Simulation summary

Task: estimate the PBEsol on r2SCAN+rVV10 geometries result for perovskite BaZrO3 with 2 In substituting for Zr and 1 O vacancy per 8 formula units (lowest-energy configuration found, zero stress, Pmm2, pseudocubic axes a ≤ b ≤ c) (remark: not checked against measurements; its symmetry isn't settled).
Answer: site-averaged aa component of the Ba Born effective charge tensor 2.68 e, mean Born charge of barium in the b direction 2.70 e, average c-axis Born charge of barium 2.80 e, site-averaged aa component of the Zr Born effective charge tensor 5.91 e, mean Born charge of zirconium in the b direction 5.91 e and average c-axis Born charge of zirconium 6.01 e

Task: estimate the PBEsol on r2SCAN+rVV10 geometries result for (Ba, Zr) co-substituted perovskite CaTiO3 (2 Ba on Ca sites and 2 Zr on Ti sites per 8 formula units) (disorder modeled by one SQS, zero external stress, Cc space group, a ≤ b ≤ c in pseudocubic notation) (remark: not checked against measurements).
Answer: site-averaged aa component of the Ba Born effective charge tensor 2.73 e, mean Born charge of barium in the b direction 2.73 e, average c-axis Born charge of barium 2.77 e, site-averaged aa component of the Ca Born effective charge tensor 2.50 e, mean Born charge of calcium in the b direction 2.50 e and average c-axis Born charge of calcium 2.56 e